{"formula": "Si3Ge in the P-4m2 structure with 1.56% substitution of Ge by N (1.9×10²⁰ cm⁻³)", "case": "ordered alloy, periodic array of neutral dopants, at the undoped r2SCAN lattice, site symmetry m, no spin-orbit coupling", "xc": "LAK on r²SCAN geometries", "remark": "not checked against measurements; another form is close in energy, and other methods may prefer it", "fraction of the conduction band edge state on nitrogen [%]": 2.1, "conduction band edge spin splitting (minority minus majority) [eV]": -0.078}